Calculated properties

compound & case & method & remark & stable charge state q for E$_F$ at valence-band maximum of β-Ga$_2$O$_3$ [e] & stable charge with the Fermi level at the CBM of β-Ga$_2$O$_3$ [e] \\
\hline
V_O–N complex near the a-Al$_2$O$_3$/β-Ga$_2$O$_3$($\bar{2}$01) interface & depth in a-Al$_2$O$_3$ = 1.1 Å, relative to interface 1 & HISS & one site in one model; shallow levels aren't counted; a more oxidized form may be more stable & 3 & -1 \\